First-principles data

- NiGeO3 in R-3, rhombohedral: DFT (r2SCAN) crystallographic density Dx 6.21 g/cm³, energy relative to competing phases 28 meV atom⁻¹, cohesive energy of the solid 4.98 eV/atom
- Er2B4C in Immm, orthorhombic: DFT (r2SCAN) crystallographic density Dx 8.21 g/cm³, energy relative to competing phases -15 meV atom⁻¹, D(EF) 0.20 per eV per atom
- Pb2Bi2Se5 in P-3m1: vdW-DF-cx crystallographic density Dx 7.96 g/cm³, energy relative to competing phases 2 meV atom⁻¹
- SmGd3Al4O12 in Pm, monoclinic: DFT (r2SCAN) crystallographic density Dx 7.38 g/cm³, energy relative to competing phases 1 meV atom⁻¹
- Sb3O4F in P21/c: r²SCAN+rVV10 crystallographic density Dx 5.39 g/cm³, energy relative to competing phases 79 meV atom⁻¹, cohesive energy of the solid 4.14 eV/atom
- La3ScO6 in Ia-3, cubic: DFT (r2SCAN) crystallographic density Dx 5.57 g/cm³, cohesive energy of the solid 6.93 eV/atom
- ScNi4H4 in I4/m, tetragonal: DFT (r2SCAN) crystallographic density Dx 6.85 g/cm³, energy relative to competing phases 63 meV atom⁻¹, cohesive energy of the solid 3.79 eV/atom, D(EF) 0.16 per eV per atom
- orthorhombic CaMoO3: DFT (r2SCAN) crystallographic density Dx 5.16 g/cm³, cohesive energy of the solid 5.86 eV/atom, D(EF) 0.251 per eV per atom [expt.: density = 5.171 g/cm³ (perovskite type, X-ray cell volume)]
- Y2GaS in Cmcm, orthorhombic: r²SCAN+rVV10 crystallographic density Dx 5.22 g/cm³, energy relative to competing phases 2 meV atom⁻¹, cohesive energy of the solid 5.26 eV/atom, D(EF) 0.38 per eV per atom
- SiB6 in R-3m: DFT (r2SCAN) crystallographic density Dx 2.38 g/cm³, energy relative to competing phases 72 meV atom⁻¹, cohesive energy of the solid 5.93 eV/atom, D(EF) 0.22 per eV per atom [expt.: SiB6 (Pnnm): density = 2.43 g/cm³ (theoretical density)]
- wurtzite InP in P6_3mc, hexagonal: DFT (r2SCAN) crystallographic density Dx 4.70 g/cm³, energy relative to competing phases -275 meV atom⁻¹, cohesive energy of the solid 3.27 eV/atom [expt.: InP (cubic -43m, F-43m): density = 4787 kg/m³; InP (zincblende, F-43m): cohesive energy = 3.36 eV per atom]
- Ba2MgTeO6 in Fm-3m: DFT (r2SCAN) crystallographic density Dx 6.44 g/cm³, energy relative to competing phases -77 meV atom⁻¹, cohesive energy of the solid 5.03 eV/atom
- ThFe2Co3 in Cmmm: DFT (r2SCAN) crystallographic density Dx 9.76 g/cm³, energy relative to competing phases 150 meV atom⁻¹, cohesive energy of the solid 4.96 eV/atom, D(EF) 0.71 per eV per atom
- Ba2Ag2Te3 in C2/m, monoclinic: r²SCAN+rVV10 crystallographic density Dx 6.27 g/cm³, energy relative to competing phases 32 meV atom⁻¹, cohesive energy of the solid 3.84 eV/atom
- Sm5Tl2 in Ibam: DFT (r2SCAN) crystallographic density Dx 8.98 g/cm³, D(EF) 0.89 per eV per atom
- luzonite Ga3AlAs4: r²SCAN+rVV10 crystallographic density Dx 4.93 g/cm³, energy relative to competing phases 3 meV atom⁻¹, cohesive energy of the solid 3.61 eV/atom
- Y3PdSi3 in C2/m: DFT (r2SCAN) crystallographic density Dx 5.30 g/cm³, energy relative to competing phases 0 meV atom⁻¹, cohesive energy of the solid 5.32 eV/atom, D(EF) 0.45 per eV per atom
- Zr3PbC in Pm-3m, cubic: DFT (r2SCAN) crystallographic density Dx 8.48 g/cm³, energy relative to competing phases 176 meV atom⁻¹, cohesive energy of the solid 6.00 eV/atom, D(EF) 0.63 per eV per atom
- Nb in Pm-3m, cubic, spin-paired calculation: DFT (r2SCAN) crystallographic density Dx 8.47 g/cm³, cohesive energy of the solid 6.38 eV/atom, D(EF) 1.454 per eV per atom [expt.: Nb (Im-3m): cohesive energy = 7.57 eV per atom (tabulated as surface binding energy, taken equal to cohesive energy); Nb (cubic, Im-3m): density = 8.57 g/cm³ (298 K)]
- BaMgGe in P4/nmm, tetragonal: DFT (r2SCAN) crystallographic density Dx 4.51 g/cm³, cohesive energy of the solid 3.19 eV/atom, D(EF) 0.076 per eV per atom [expt.: density = 4.54 g/cm³ (anti-PbFCl type, directly measured density)]
- Hf2B3 in Cmcm: DFT (r2SCAN) crystallographic density Dx 11.67 g/cm³, energy relative to competing phases 7 meV atom⁻¹, cohesive energy of the solid 7.21 eV/atom, D(EF) 0.23 per eV per atom
- Y24Cu7MoO48 in P1, triclinic: r²SCAN+U crystallographic density Dx 5.51 g/cm³, energy relative to competing phases 82 meV atom⁻¹
- MgInGaS4 in P4_122, tetragonal: r²SCAN+rVV10 crystallographic density Dx 3.93 g/cm³, energy relative to competing phases 29 meV atom⁻¹, cohesive energy of the solid 3.87 eV/atom
- defect chalcopyrite CdAl2Te4: r²SCAN+rVV10 crystallographic density Dx 4.97 g/cm³, energy relative to competing phases -26 meV atom⁻¹, cohesive energy of the solid 3.25 eV/atom [expt.: density = 5.1 g/cm³ (defect chalcopyrite, structure uncertain)]
- SmRh4Sn6 in I-42m: DFT (r2SCAN) crystallographic density Dx 9.04 g/cm³, energy relative to competing phases -14 meV atom⁻¹, D(EF) 0.42 per eV per atom
- RbCo3O6 in C2/m, monoclinic: DFT (r2SCAN) crystallographic density Dx 4.39 g/cm³, energy relative to competing phases -1 meV atom⁻¹, cohesive energy of the solid 4.57 eV/atom
- Bi2GeTe4 in R-3m, rhombohedral: vdW-DF-cx crystallographic density Dx 7.50 g/cm³, energy relative to competing phases 4 meV atom⁻¹ [expt.: density = 7.512 g/cm³ (trigonal, calculated from X-ray cell)]
- PbPd2O4 in I4_1/a, tetragonal: DFT (r2SCAN) crystallographic density Dx 9.40 g/cm³, energy relative to competing phases 1 meV atom⁻¹, cohesive energy of the solid 4.00 eV/atom, D(EF) 0.45 per eV per atom
- ScHf2Sb in Cmcm, orthorhombic: DFT (PBEsol) crystallographic density Dx 9.77 g/cm³, energy relative to competing phases -29 meV atom⁻¹, D(EF) 0.84 per eV per atom
- Sc10Pb4C3 in I4/mmm, tetragonal: DFT (r2SCAN) crystallographic density Dx 6.43 g/cm³, energy relative to competing phases 0 meV atom⁻¹, cohesive energy of the solid 5.17 eV/atom, D(EF) 0.42 per eV per atom
- MgGeTeO6 in P-31c: r²SCAN+rVV10 crystallographic density Dx 5.53 g/cm³, energy relative to competing phases 2 meV atom⁻¹, cohesive energy of the solid 4.69 eV/atom
- ErAsTe in Pnma, orthorhombic: DFT (r2SCAN) crystallographic density Dx 8.27 g/cm³, energy relative to competing phases -3 meV atom⁻¹